First-principles data

Ba2Ca2Bi2S in Fmmm by DFT-PBEsol => mean atomic volume 35 Å3/atom
Ca₂CrNbO₆(010) slab in P2₁/c, no. 14, 5.5 Å slab by r2SCAN+rVV10 (remark: not the ground state) => CBM depth below vacuum 2.6 eV
BaPt₂Y(110) slab in P4/mmm, no. 123, 7.5 Å slab by PET-OMAD-S (machine-learned potential) => surface energy per unit area 0.7 J/m2
GeHfPt in Pnma, no. 62, neutral Ge self-interstitial, 24-site supercell, all Δμ = 0 relative to the elemental phases by DFT-HSE06 (remark: doubtful: it includes the strain energy of another functional's geometry) => formation energy 6.0 eV
ordered Zn₀.₂Cd₀.₈Se₀.₈S₀.₂ in I4̄, no. 82 by Stillinger-Weber (force field) => mean atomic volume 26 Å3/atom
Ge₂Hf₃ in P4/mbm, no. 127, Co atom occupying a Hf lattice site (4-fold site), 1 out of 18 by DFT-PBEsol => near-Fermi-level density of states (DOS, window half-width ≈ 0.4 eV) 0.636 states/eV per atom, spin polarization ratio near the Fermi energy -4.57 %, cell spin magnetic moment 1.587 μB, maximum local spin moment 1.489 μB
AgAuIn(110) slab in I4mm, no. 107, 12.6 Å slab by DFT-r2SCAN => work function 4.5 eV
L12 FePt3 in Pm-3m, Sc substituting for Pt, 1 in 24 by DFT-HSE06 (remark: not the ground state; doubtful) => cell spin magnetic moment 38.52 μB
Ga₃RhSi₂Y₃ in P31m, no. 157 by DFT-PBEsol => near-Fermi-level density of states (DOS, window half-width ≈ 0.4 eV) 0.312 states/eV per atom
SnGe4Si in I-4m2, (100) surface, 8.2 Å film, hydrogen-capped by MS1 => CBM depth below vacuum 3.4 eV
Hf3TaNb3C7 in Cm, neutral C vacancy (site 7 of 7), 42-atom cell, from the pure elements by OFR2 (remark: doubtful: it includes the strain energy of another functional's geometry) => formation energy 0.2 eV
ordered AgCl₀.₅Br₀.₅ in I4̄2d, no. 122 by PET-OMAD-S (machine-learned potential) => formation enthalpy -0.4 eV per atom